Computed values

Crystal  Symmetry  Case  Method  Ionization potential [eV]
β-Co₂As₂O₇  C2/m, #12  (110) facet, 5.0 Å thick film  DFT-r2SCAN  6.38
tetragonal HfO₂  P4₂/nmc, #137  (101) facet, 5.8 Å thick film  HISS+SOC  8.20